[r²SCAN with HSE06 band edges] beta-Ga₂O₃ in C2/m, gallium-site cobalt, 4i site at (0.34, 0, 0.19), under the growth conditions most favorable for the defect: formation energy for EF in the middle of the band gap = 0.41 eV
[r²SCAN with HSE06 band edges] lithium niobate-type GeO₃Zn, oxygen-site fluorine, growth conditions giving the lowest defect formation energy: E_f(q = +1, EF = E_VBM) = -2.42 eV, E_f(q = 0, EF = E_VBM) = 1.24 eV
[r2SCAN] NaS₇SiSm₃ in P6₃, (10-10) surface, outermost layer S, subsurface S and Sm (remark: 4f levels left out): ESS − EV (filled surface states) = 0.44 eV, directionally averaged tensile surface stress = 0.8 N/m
[HSE06] CaMgGe2O6 in C2/c, Li on Mg's site: E(+3/+2) - E_VBM = 0.34 eV, E_CBM - E(+3/+2) = 4.84 eV
[r²SCAN+rVV10] In₃S₆Sb in P2₁/m, (001) surface, outermost layer S, subsurface In, S and In, from the bulk band edges: E_vac − E_CBM = 4.66 eV
[HSE06] θ-Al₂O₃, aluminum-site hafnium next to oxygen-site nitrogen: pair binding energy for EF at midgap (positive if bound) = 0.96 eV, pair binding energy for EF at the CBM (positive if bound) = -0.02 eV, pair binding energy for neutral defects (positive if bound) = 3.96 eV
[r2SCAN] ZrIr2 in Fd-3m, (311) surface, ending in Zr over 3 Ir: vacuum work function = 4.22 eV
[r2SCAN] MnN₃U₂ in Immm: cell volume per atom = 12.9 Å³/atom
[r²SCAN+rVV10] Cu₂HgSe₄Sn in Pmn2₁, (100) surface, outermost layer HgSnSe₂, subsurface Cu₂Se₂ and, on the other side, outermost layer Cu₂Se₂, subsurface HgSnSe₂: average surface formation energy = 0.50 J/m^2, mean tensile surface stress τ (in-plane average) = 0.5 N/m
[r²SCAN with HSE06 band edges] Bi₂Ge₃O₉ in P6₃/m, germanium-site aluminum: zero-phonon transition energy for electron capture by the q = 0 defect = 3.58 eV, Franck–Condon relaxation energy on electron trapping by the 0 charge state = 1.22 eV, mean phonon energy Eph for capture of an electron by the 0 charge state = 48 meV, configuration-coordinate crossing-point barrier for electron capture by the 0 charge state = 1.14 eV, luminescence band maximum for radiative capture of an electron by the defect with charge 0 = 2.36 eV, photoluminescence linewidth at 300 K for recombination of a conduction-band electron with the defect in charge state 0 = 0.67 eV
[r2SCAN] Y2Ru2O7 in Fd-3m, (110) surface, ending in half a plane of YRu over 2 O: perpendicular relaxation of the outermost ruthenium atoms away from the slab's central plane = -0.34 Å, perpendicular relaxation of the outermost yttrium atoms away from the slab's central plane = -0.20 Å
[r2SCAN] Ba₂O₃Sr in Immm, (103) surface, outermost layer O, subsurface Ba₂SrO: ESS − EV (filled surface states) = 0.12 eV, directionally averaged tensile surface stress = 1.5 N/m
[r2SCAN] HfO₄Zr in Pc, hafnium-site lanthanum next to hafnium-site titanium, ordered arrangement of the alloy atoms (remark: the host may rearrange around La_Hf–Ti_Hf(+2); the host may rearrange around La_Hf(+1)): pair binding energy for La(Hf)⁺¹ + Ti(Hf)⁺¹ -> (La(Hf)–Ti(Hf))⁺² (positive if bound) = -0.09 eV
[r²SCAN with HSE06 band edges] Cu₂MgS₃SeSi in Cm, sulfur-site nitrogen, site at 0.89 0 0.73, multiplicity 2, Wyckoff letter a (remark: further charges may be stable): E(0/−1) - E_VBM = 0.77 eV, E_CBM - E(0/−1) = 1.91 eV
[r2SCAN] MgHfO3 in R-3, (0001) surface, ending in Mg over 3 O: surface energy γ = 1.07 J/m^2
[r2SCAN] wilkmanite (Ni₃Se₄), (100) surface, outermost layer Ni, subsurface Se: perpendicular relaxation of the outermost nickel atoms away from the slab's central plane = -2.40 Å